Crystal  Symmetry  Theory  Result
holmium bismuth oxide HoBiO₃  No. 161  DFT-r2SCAN  LTC in the direction of easiest heat flow at 300 K from the phonon Boltzmann equation at the r2SCAN level 3.47 W m⁻¹ K⁻¹
Ga₄SnSb₂Te  No. 82  r2SCAN+rVV10  crystal density 5.51 g/cm3; E_hull (compound itself excluded from the hull) 26 meV atom⁻¹; atomisation energy per atom 3.14 eV atom⁻¹